| formula | space group | system | method | remark | result | experimental value |
|---|---|---|---|---|---|---|
| Ag2 Au7 In2 | C2/m | (110) slab, film thickness 18.6 Å | r²SCAN+SOC | - | theoretical bandgap 0.00 eV | - |
| CsNaPH | P3m1 | Ge substituting for P, 25% Ge | DFT-r2SCAN | - | net μ_spin per cell 1 Bohr magnetons; largest local spin magnetic moment μ_spin 0.059 Bohr magnetons | - |
| Ga3 Ir4 Ni1 Y2 | C222 | Al replacing Ga (Al_{Ga}) (4-fold site), substituted fraction x = 1/9 | DFT-r2SCAN | - | lattice parameter a 5.748 Å; b lattice parameter 5.752 Å; cell parameter along the c axis 10.50 Å; ⟨dNN⟩ (dopant site, 4-fold coordination) 2.466 Å; ΔV_atom/V_atom -0.104 % | - |
| As6 In7 P1 | P1 | Si replacing As (Si_{As}) (site 2 of 6), substituted fraction x = 1/12 | MS1 | doubtful: it includes the strain energy of another functional's geometry | substitution energy 1.75 eV | - |
| zinc monoxide | Pnma | (100) slab, film thickness 14.2 Å | r²SCAN-L | - | E_vac − E_CBM 4.60 eV | ZnO (hexagonal, P63mc): electron affinity 4.57 eV |
| Cs1 La2 O4 Rb1 | P-6m2 | Ba replacing La (Ba_{La}), substituted fraction x = 1/8 | DFT-r2SCAN | - | theoretical widest band gap in the vicinity of the Fermi level 3.457 eV; theoretical E_gap (HOMO-LUMO) 0.000 eV | - |
| Ge2 In4 Sr3 | C2/m | (010) slab, film thickness 4.6 Å | DFT-PBEsol | - | electronic DOS in a window of about ±0.2 eV centered on the Fermi energy 0.842 states/eV per atom | - |
| CaLaSe2 | P4/mmm | neutral La vacancy, 32-atom cell, from the pure elements | DFT-PBEsol | - | defect formation energy 2.33 eV | - |
| As1 S2 Y3 | Immm | neutral interstitial B (B_{i}), 30-site supercell | DFT-r2SCAN | - | largest displacement of a host atom 0.247 Å | - |
| As1 Mn1 Pd5 | P4/mmm | neutral Mn self-interstitial (Mn_{i}), 28-site supercell | AM05 | - | electronic DOS in a window of about ±0.4 eV centered on the Fermi energy 0.322 states/eV per atom; spin polarisation of the electronic states near the Fermi level 27.63 %; net μ_spin per cell 23.28 Bohr magnetons; largest local spin magnetic moment μ_spin 3.995 Bohr magnetons | - |
| Cd3 Hg2 Se1 Te4 | Imm2 | (100) slab, film thickness 9.1 Å | vdW-DF3-opt2 | doubtful: it includes the strain energy of another functional's geometry | surface energy per unit area 0.29 J/m2 | - |
| C2 Nb2 Ti1 | C2/c | - | vdW-DF | - | electronic DOS in a window of about ±0.4 eV centered on the Fermi energy 0.531 states/eV per atom | - |
| Cd1 O3 Zn2 | I-4m2 | (100) slab, film thickness 9.9 Å | HISS | - | theoretical lowest direct band-gap energy E_dir 2.737 eV | - |
| Bi2 Ga3 In1 Sb2 | C2 | - | DFT-HSE06 | doubtful: it includes the strain energy of another functional's geometry | excess enthalpy over a mechanical mixture of I-42d In2SbBi and I-42d Ga2SbBi 7.536 meV per atom | - |
| KCN | Pmmn | (001) surface, 21.1 Å film | N12-SX | - | theoretical lowest direct band-gap energy E_dir 6.606 eV | - |
| Pb1 S2 Sn1 | R-3m | neutral Pb-on-S antisite defect (Pb_{S}) (next to 6 Pb), 32-site supercell | DFT-HSE06 | doubtful | net μ_spin per cell 0.250 Bohr magnetons; largest local spin magnetic moment μ_spin 0.038 Bohr magnetons | - |
| As2 La1 Zn1 | - | thin (100)-oriented layer, thickness ≈ 8 Å, indices referred to the ordered cell, Ag substituted for the outermost Zn | mBEEF | - | theoretical bandgap 0.00 eV | - |
| CdZn4O5 | I-4 | P substituting for O (next to 1 Cd and 3 Zn), 1 in 15 | r²SCAN+D4 | - | theoretical widest band gap in the vicinity of the Fermi level 0.276 eV; theoretical E_gap (HOMO-LUMO) 0.276 eV | - |
| Ru3FeGa2 | P4/mmm | - | r²SCAN+rVV10 | - | electronic DOS in a window of about ±0.4 eV centered on the Fermi energy 0.767 states/eV per atom; largest local spin magnetic moment μ_spin 3.014 Bohr magnetons | - |
| Ga1 Pd2 Y1 | - | thin (100)-oriented layer, ≈7 Å thick, Ga → In substitution at the outermost Ga sites | DFT-r2SCAN | - | theoretical bandgap 0.00 eV | - |
| MgRh4Ge6 | I-42m | (001) surface, 4.5 Å film | optPBE-vdW | doubtful: it includes the strain energy of another functional's geometry | surface energy per unit area 1.26 J/m2 | - |
| Ga1 In3 S4 | Pm | Te replacing S (Te_{S}) (site 4 of 4), substituted fraction x = 1/16 | DFT-HSE06 | - | theoretical widest band gap in the vicinity of the Fermi level 2.491 eV; theoretical E_gap (HOMO-LUMO) 2.491 eV | - |
| Ag2 Se3 Sn1 | Imm2 | (010) slab, film thickness 18.9 Å | DFT-r2SCAN | - | surface energy per unit area 0.21 J/m2 | - |
| Br6 Cd2 Sn1 | C2/m | neutral Sn-on-Cd antisite defect (Sn_{Cd}), 36-site supercell | HSE06+D3(BJ) | - | theoretical widest band gap in the vicinity of the Fermi level 3.165 eV; theoretical E_gap (HOMO-LUMO) 3.165 eV | - |
| Fe6MnCo2 | R-3 | - | MEAM (force field) | - | volume per atom 11.6 Å^3/atom | - |
| Mo1 Ta3 | P2_1/m | (010) slab, film thickness 6.9 Å | BEEF-vdW | - | electron work function 4.91 eV | - |
| ruthenium diboride | - | thin (110)-oriented layer, ≈7 Å thick, B → Al substitution at the outermost B sites | DFT-r2SCAN | - | electronic DOS in a window of about ±0.2 eV centered on the Fermi energy 0.191 states/eV per atom | - |
| C1 Ga1 Mo2 | - | thin (10-10)-oriented layer, ≈8 Å thick, Ga → In substitution at the outermost Ga sites | HISS | - | electron work function 4.31 eV | - |
| CeTeCl | P4/nmm | (001) surface, 8.1 Å film | PBEsol+SOC | - | electron work function 4.68 eV | - |
| Cs2NaCrF6 | Fm-3m | - | DFT-r2SCAN | - | largest local spin magnetic moment μ_spin 2.562 Bohr magnetons | - |
| B1 C1 Rh1 Y1 | P4/nmm | - | r²SCAN+D3(BJ)-ATM | - | electronic DOS in a window of about ±0.4 eV centered on the Fermi energy 0.418 states/eV per atom | - |
| CrAu3 | I4/mmm | neutral Au vacancy (site 2 of 2), 32-atom cell, Au-rich | DFT-HSE06 | doubtful: it includes the strain energy of another functional's geometry | defect formation energy 0.86 eV | - |